First-principles data

orthorhombic AuRu5Sc6 (Immm, no. 71) | DFT (r2SCAN) | maximum ρλ over the transport axes: 11.0 ×10⁻¹⁶ Ω m²
tetragonal Al5Ni4Ta (P4/mmm, no. 123) | DFT (r2SCAN) | maximum ρλ over the transport axes: 19.8 ×10⁻¹⁶ Ω m²
orthorhombic Ga3Sr2Ge (Pmm2, no. 25) | DFT (r2SCAN) | maximum ρλ over the transport axes: 35.8 ×10⁻¹⁶ Ω m²
monoclinic AuPd6Ba2Sb (C2/m, no. 12) | DFT (r2SCAN) | maximum ρλ over the transport axes: 47.9 ×10⁻¹⁶ Ω m²